DFT results

Gd2MgTe4 in Fd-3m | DFT-r2SCAN | density: 5.61 g/cm3 | energy relative to competing phases: 17 meV per atom | atomization energy per atom: 4.16 eV/atom
IrTeCl in P2₁3, cubic | r2SCAN+D4 | density: 9.44 g/cm3 | energy relative to competing phases: 403 meV per atom
K₂AgVCl₆ in C2/m, monoclinic | r2SCAN+rVV10 | density: 2.94 g/cm3 | energy relative to competing phases: 21 meV per atom | atomization energy per atom: 3.52 eV/atom
ScAsO4 in Cmcm | DFT-r2SCAN | density: 3.64 g/cm3 | energy relative to competing phases: 61 meV per atom
Cs₂TlFeF₆ in Fm3̄m, cubic | DFT-r2SCAN | density: 5.43 g/cm3 | energy relative to competing phases: -17 meV per atom | atomization energy per atom: 4.05 eV/atom
ZrMoSi in Pnma, orthorhombic | DFT-r2SCAN | density: 7.07 g/cm3 | energy relative to competing phases: -61 meV per atom | atomization energy per atom: 6.09 eV/atom | N(E_F): 0.42 per eV per atom
LiPSO₆ in P1, triclinic | DFT-r2SCAN | density: 2.40 g/cm3 | energy relative to competing phases: 60 meV per atom | atomization energy per atom: 4.62 eV/atom
ScNbN₂ in R3̄m, rhombohedral | DFT-r2SCAN | density: 6.32 g/cm3 | energy relative to competing phases: 139 meV per atom | atomization energy per atom: 6.74 eV/atom | N(E_F): 0.36 per eV per atom
NbNI in P4/nmm, tetragonal | r2SCAN+D4 | density: 6.32 g/cm3 | energy relative to competing phases: 205 meV per atom | N(E_F): 0.31 per eV per atom
LaTaSiO₆ in C2/c, monoclinic | DFT-PBE | density: 5.97 g/cm3 | energy relative to competing phases: 24 meV per atom | atomization energy per atom: 7.02 eV/atom
Na₂Ir₃PdB₄ in C2, monoclinic | DFT-r2SCAN | density: 8.95 g/cm3 | energy relative to competing phases: -15 meV per atom | atomization energy per atom: 5.61 eV/atom | N(E_F): 0.18 per eV per atom
LiCaP in Pnma, orthorhombic | DFT-r2SCAN | density: 2.27 g/cm3 | energy relative to competing phases: -80 meV per atom | atomization energy per atom: 3.55 eV/atom